Calculated properties

Task: estimate the HSE result for RuOsPO5 [C2/c].
Answer: D(E) averaged from about 0.4 eV below to about 0.4 eV above EF 0.051 states/eV per atom

Q: What does HSEsol give for BaZn2Al4Ga [Immm, #71]?
A: The D(E) averaged from about 0.4 eV below to about 0.4 eV above EF is 0.232 states/eV per atom.

Q: What does r2SCAN+rVV10+SOC give for NbWS2Se2 [Cm, #8]?
A: The D(E) averaged from about 0.4 eV below to about 0.4 eV above EF is 0.389 states/eV per atom.

Task: estimate the HSE result for substitutional Zr on the Ti site (ZrTi) in TiCu2Al4 [R3m, #160] (site fraction 1/4).
Answer: D(E) averaged from about 0.4 eV below to about 0.4 eV above EF 0.388 states/eV per atom

Q: What does BEEF-vdW give for substitutional Cd on the In site (CdIn) in HfZrInAl [P4mm, #99] (site fraction 1/8)?
A: The D(E) averaged from about 0.4 eV below to about 0.4 eV above EF is 0.683 states/eV per atom.

Task: estimate the HSE result for a neutral C-site vacancy (VC) in Ge5Si2C [Cmm2, #35] (supercell size: 32 atoms) (remark: doubtful: a label or description may not fit the structure that was computed).
Answer: D(E) averaged from about 0.4 eV below to about 0.4 eV above EF 0.129 states/eV per atom

Task: estimate the r²SCAN result for a neutral Sn-site vacancy (VSn) (4-fold site) in Rh3Sn7 [Im-3m, #229] (supercell size: 40 atoms).
Answer: D(E) averaged from about 0.4 eV below to about 0.4 eV above EF 0.347 states/eV per atom

Q: What does GGA-PBEsol give for substitutional N on the O site (NO) in MnRhAsO [P4/nmm, #129] (site fraction 1/8)?
A: The D(E) averaged from about 0.4 eV below to about 0.4 eV above EF is 0.366 states/eV per atom, the net μ_spin per cell is 0.004 μB and the maximum atom-resolved spin moment is 3.597 μB.

Q: What does LDA give for substitutional Au on the Ag site (AuAg) in Sr3Pd7Ag2 [C2/m, #12] (site fraction 1/6)?
A: The D(E) averaged from about 0.4 eV below to about 0.4 eV above EF is 0.433 states/eV per atom.

Q: What does GGA-PBEsol give for a neutral Sr-site vacancy (VSr) in SrAlSi2 [P-3m1, #164] (supercell size: 32 atoms)?
A: The D(E) averaged from about 0.4 eV below to about 0.4 eV above EF is 0.282 states/eV per atom.

Task: estimate the optB88-vdW result for TiFe2Al5 [I4/mmm, #139].
Answer: D(E) averaged from about 0.4 eV below to about 0.4 eV above EF 0.766 states/eV per atom, electron spin polarization in an energy window around EF -57.86 % and maximum atom-resolved spin moment 1.797 μB

Task: estimate the GGA-PBEsol result for a neutral Ti vacancy in TiNi5Cu2 [I4/mmm] (32-atom cell).
Answer: D(E) averaged from about 0.4 eV below to about 0.4 eV above EF 1.063 states/eV per atom, electron spin polarization in an energy window around EF -15.45 %, net μ_spin per cell 2.855 μB and maximum atom-resolved spin moment 0.211 μB

Task: estimate the r2SCAN+SOC result for a neutral Au-on-Y antisite in YAuIn [P31m] (27-atom cell).
Answer: D(E) averaged from about 0.4 eV below to about 0.4 eV above EF 0.430 states/eV per atom

Q: What does HSE give for Sc4AgCu2Zn [R-3m, #166]?
A: The D(E) averaged from about 0.4 eV below to about 0.4 eV above EF is 0.585 states/eV per atom.

Q: What does GGA-PBEsol give for a neutral Al-site vacancy (v(Al)) (14-fold site) in V2Al3 [C2/m, #12] (supercell size: 30 atoms)?
A: The D(E) averaged from about 0.4 eV below to about 0.4 eV above EF is 0.637 states/eV per atom.

Task: estimate the GGA-PBEsol result for TiCoNiCu [F-43m, #216].
Answer: D(E) averaged from about 0.4 eV below to about 0.4 eV above EF 0.613 states/eV per atom

Task: estimate the MS-B86bl result for Zr6PdBi2 [P31m, #157].
Answer: D(E) averaged from about 0.4 eV below to about 0.4 eV above EF 0.751 states/eV per atom

Q: What does r²SCAN give for Fe8Pt3Ni [Pmmm, #47]?
A: The D(E) averaged from about 0.4 eV below to about 0.4 eV above EF is 0.649 states/eV per atom, the electron spin polarization in an energy window around EF is -64.08 % and the maximum atom-resolved spin moment is 3.179 μB.

Task: estimate the HSE result for substitutional Cu on the Si site (CuSi) in Sc5Si3 [P6_3/mcm, #193] (site fraction 1/12).
Answer: D(E) averaged from about 0.4 eV below to about 0.4 eV above EF 0.512 states/eV per atom

Q: What does r2SCAN+rVV10 give for a neutral Ta-on-Hf antisite (site 2 of 2) in Hf3TaSe8 [P-3m1] (36-atom cell)?
A: The D(E) averaged from about 0.4 eV below to about 0.4 eV above EF is 0.318 states/eV per atom.

Task: estimate the HISS result for a neutral H interstitial in Ca2Rh3As [R-3m] (24-atom cell).
Answer: D(E) averaged from about 0.4 eV below to about 0.4 eV above EF 0.338 states/eV per atom

Task: estimate the HSE result for In substituting for Mg in MgV2O4 [I41/amd] (1 in 4) (remark: not the ground state).
Answer: D(E) averaged from about 0.4 eV below to about 0.4 eV above EF 0.052 states/eV per atom, electron spin polarization in an energy window around EF 99.95 %, net μ_spin per cell 17 μB and maximum atom-resolved spin moment 1.831 μB

Q: What does r²SCAN give for Ca6MoO8 [Fm-3m, #225]?
A: The D(E) averaged from about 0.4 eV below to about 0.4 eV above EF is 0.233 states/eV per atom, the electron spin polarization in an energy window around EF is 100 % and the maximum atom-resolved spin moment is 1.244 μB.

Q: What does v2-sregTM give for Np2Se5 [P4_2/nmc, #137]?
A: The D(E) averaged from about 0.4 eV below to about 0.4 eV above EF is 0.806 states/eV per atom and the electron spin polarization in an energy window around EF is 82.07 %.

Q: What does TM give for MgLa2YN [P4/mmm]?
A: The D(E) averaged from about 0.4 eV below to about 0.4 eV above EF is 0.850 states/eV per atom.

Q: What does r²SCAN give for a neutral C-on-Si antisite defect (CSi) in Ta2CSi [P6_3/mmc, #194] (supercell size: 32 atoms)?
A: The D(E) averaged from about 0.4 eV below to about 0.4 eV above EF is 0.331 states/eV per atom.

Task: estimate the HSE result for HfZrCS [R3m, #160].
Answer: D(E) averaged from about 0.4 eV below to about 0.4 eV above EF 0.137 states/eV per atom

Task: estimate the optPBE-vdW result for a neutral Zr-on-Hf antisite defect (ZrHf) (site 2 of 3) in Hf3ZrC2Sn2 [P3m1, #156] (supercell size: 32 atoms).
Answer: D(E) averaged from about 0.4 eV below to about 0.4 eV above EF 0.372 states/eV per atom

Q: What does MS0 give for Zr substituting for W in TaWMo3 [I4mm] (1 in 5)?
A: The D(E) averaged from about 0.4 eV below to about 0.4 eV above EF is 0.446 states/eV per atom.

Task: estimate the r²SCAN result for Mn7Fe9 [Pm-3m, #221] (remark: doubtful).
Answer: D(E) averaged from about 0.4 eV below to about 0.4 eV above EF 1.162 states/eV per atom, electron spin polarization in an energy window around EF -7.81 % and maximum atom-resolved spin moment 3.471 μB

Q: What does rev-vdW-DF2 give for a neutral S-on-Se antisite defect (SSe) in a sheet of NbWS3Se (supercell size: 36 atoms)?
A: The D(E) averaged from about 0.4 eV below to about 0.4 eV above EF is 0.432 states/eV per atom.

Q: What does GGA-PBEsol give for LaAg6Al6 [C2/m, #12]?
A: The D(E) averaged from about 0.4 eV below to about 0.4 eV above EF is 0.320 states/eV per atom.